Computed values

MgYSn2 in P4/mmm, No. 123 by HSE06 => E_form -0.53 eV/atom
BAl3P3Sb in P3m1, No. 156 by MS2 => electronic DOS in a window of about ±0.2 eV centered on the Fermi energy 0.129 states/eV per atom
PdNi2InSb in P3m1, No. 156, at 7.5 GPa by MACE-MPA-0 (machine-learned potential) => lowest ω_opt(Γ) (< 0 if imaginary) 80.35 cm⁻¹
Ca2AuBi in Fm-3m, -1.5% biaxial strain in the (001) plane by r2SCAN (remark: without LO-TO splitting) => highest phonon wavenumber at q = 0 (without LO–TO splitting) 182 cm⁻¹
KCs4CuO2Se in P4/mmm by PBEsol => VRH shear modulus G 8.08 GPa, VRH Young's modulus 21.62 GPa, elastic stiffness constant C11 39.04 GPa, elastic stiffness constant C12 9.84 GPa, elastic stiffness constant C13 13.35 GPa
α-titanium in P63/mmc, No. 194, +1% uniaxial strain along [11-20], other dimensions held by HSE06 => lowest ω_opt(Γ) (< 0 if imaginary) 36.19 cm⁻¹
CuO2 (copper dioxide) in Immm, No. 71 by HSE06 => electronic DOS in a window of about ±0.2 eV centered on the Fermi energy 0.209 states/eV per atom, degree of spin polarisation around E_F -100 %, largest atomic spin magnetic moment 0.334 μ_B
Ag5Cu in P4/mmm, No. 123 by PET-OMat-S (machine-learned potential) (remark: without LO-TO splitting) => highest phonon wavenumber at q = 0 (without LO–TO splitting) 179 cm⁻¹
HfZrIn in P63/mmc, No. 194 by PBEsol => computed bandgap 0.00 eV
SrLaPd2P2 in P-3m1, No. 164 by r2SCAN => cell volume per atom 21.6 Å^3/atom
Be2HgZnTe4 in P3m1 by SevenNet-0 (machine-learned potential) => VRH shear modulus G 13.94 GPa, VRH Young's modulus 37.99 GPa, elastic stiffness constant C11 64.07 GPa, elastic stiffness constant C12 38.13 GPa, elastic stiffness constant C13 32.44 GPa, elastic stiffness constant C33 83.21 GPa
Ca2AgCd in Fm-3m, No. 225 by r2SCAN => density ρ 4.719 g/cm3, mean nearest-neighbor separation 3.250 Å, length of lattice vector a 7.506 Å, ⟨d⟩ from the Cd site to its 8 NNs 3.250 Å
Sn4S2SeTe in I-4m2, No. 119, at 1.5 GPa by SevenNet-0 (machine-learned potential) => cell volume per atom 26.8 Å^3/atom
HgP2 in P63/mmc, at 2 GPa by vdW-DF (remark: doubtful: it relaxed to a cell whose proportions differ from the given one's by over 8%) => cell volume per atom 22.1 Å^3/atom
Y6AsPSe4 in C2/m, No. 12 by AM05 (remark: doubtful: it includes the strain energy of another functional's geometry) => E_form -1.78 eV/atom
BaCaH2O2At2 in Cm, No. 8 by r2SCAN => computed bandgap 3.31 eV